Q: What does r²SCAN with HSE06 band edges give for Sn vacancy in Ba2TiSnO6 (Fm-3m)?
A: The unpaired-spin count for q = +2 is 0.00, the unpaired-spin count for q = +1 is 1, the unpaired-spin count for q = 0 is 0.00 and the unpaired-spin count for q = -4 is 0.00.

Q: What does r2SCAN give for a disordered solid solution of Cr0.278V0.722Si2 (No. 180)?
A: The average magnitude of the local Cr spin moment (atomic spheres) is 0.43 Bohr magnetons and the average magnitude of the local V spin moment (atomic spheres) is 0.14 Bohr magnetons.